Computed values

clean GaN(10-10) surface, ordered monolayer of the carboxylic acid C8H8O2 (R-COOH → RCOO* + H*, R = benzyl, H* on a surface anion), coverage 2.43 molecules nm⁻², 2 per surface cell | r²SCAN+rVV10 on rev-vdW-DF2 geometries (remark: not checked against measurements) | reaction energy per molecule (from the uncoated surface and the gas, negative if favourable): -4.26 eV
hydroxylated rutile SnO2(110), with 4.7 terminal OH and 4.7 bridging OH per nm², ordered monolayer of the silanetriol C10H7F17O3Si (O-H* + R-Si(OH)3 → O-Si(OH)2R* + H2O, R = 1H,1H,2H,2H-perfluorodecyl), 3.11 molecules per nm², 2 per cell | rev-vdW-DF2 (remark: not checked against measurements; sensitive to the slab's thickness; the silanes aren't cross-linked) | reaction energy per molecule (from the uncoated surface and the gas, negative if favourable): -1.16 eV | reaction energy per area (from the uncoated surface and the gas, negative if favourable): -3.6 eV/nm²